Calculated properties

InGa₃N₄ (P6̄m2) by MACE-MPA-0 (machine-learned potential) -> heat of formation -0.10 eV/atom
Ru₈SiGe₃ (P6̄m2) by DFT-PBEsol (remark: doubtful: it includes the strain energy of another functional's geometry) -> heat of formation 0.03 eV/atom
HgPbSSe (Pmm2) by DFT-PBE -> heat of formation -0.24 eV/atom
SnGeSi₁₄ (P4̄2m) by DFT-PBEsol -> heat of formation 0.04 eV/atom
CuZnO₂ (R3m) by DFT-PBEsol -> heat of formation -0.94 eV/atom
Al₄SbAs₃ (P3m1) by RPBE+D3 -> heat of formation -0.37 eV/atom
NaCl-type LaS by MACE-MPA-0 (machine-learned potential) -> heat of formation -2.18 eV/atom; vs experiment: formation enthalpy -456 kJ/mol (298 K)
Hf₃S₅Te, freestanding sheet by DFT-PBE -> heat of formation -1.46 eV/atom